[r2SCAN] AlN [P6₃mc], wurtzite, uniaxial strain perpendicular to the (101̄0) plane, in-plane lattice parameters fixed: distance between the Al-N neighbours that the load stretches most (at 0% tensile strain) = 1.887 Å, distance between the Al-N neighbours that the load stretches most (at 1.2% tensile strain) = 1.899 Å, distance between the Al-N neighbours that the load stretches most (at 3% tensile strain) = 1.917 Å, distance between the Al-N neighbours that the load stretches most (at 6% tensile strain) = 1.953 Å, distance between the Al-N neighbours that the load stretches most (at 9% tensile strain) = 1.994 Å, distance between the Al-N neighbours that the load stretches most (at 12% tensile strain) = 2.043 Å